DFT results

AFQMC on cohesion (with the RPA's size correction) predicts that Li4C3 (#12) has a cohesive energy by AFQMC of 4.26 eV per atom and a share of the cohesive energy that comes from correlation of 34 %. r²SCAN gives CsCl-type LiPb a magnetic moment of 0.00 μB per atom. r²SCAN gives Mn2AlC (#194) a magnetic moment of 0.00 μB per atom. r²SCAN predicts that CuIr2O5 (#10) (without spin polarization) has a theoretical band gap of 0.00 eV. r²SCAN gives the (1 2 -2) face of Sc2Zr2Ta7C9 (#2) a work function of 3.66 eV. r²SCAN gives GaGeSi2N5 (#8) a formation energy of -0.71 eV per atom. classical Monte Carlo in a field (on HSE06's couplings and r2SCAN's moments) gives spinel ZnCr2S4 (#227) a peak entropy change in 5 T per volume of 38 mJ/(cm³ K) and a peak entropy change in 5 T of 9.6 J/(kg K). r²SCAN predicts that CrTh2N3 (Immm) has a density of 10.55 g/cm³, an energy above competing phases of -83 meV/atom, a cohesive energy of 6.57 eV/atom and a states at Fermi level of 0.12 per eV per atom. In experiments on CrTh2N3 (Immm), the density is 10.623 g/cm³ (U2CrN3 type, X-ray density). r2SCAN+U predicts that Li4Cu3NiO7F (R3m) has a formation energy of -1.42 eV per atom. r²SCAN predicts that ScHfPt6 (R-3m) has a volume of 15.9 Å³ per atom. r²SCAN gives InZr2SiN5 (#15) a magnetic moment of 0.00 μB per atom. r2SCAN+rVV10 gives Bi2SiS5 (#14) a density of 4.74 g/cm³, an energy above competing phases of 31 meV/atom and a cohesive energy of 3.70 eV/atom.